tetragonal Hf2PdZn [#123] | r²SCAN | ρλ along the worst axis: 11.7 ×10⁻¹⁶ Ω m²
cubic PuP2H8Cl6 [#225] | r²SCAN+rVV10 | shortest P–H distance: 1.40 Å | shortest Pu–Cl distance: 2.59 Å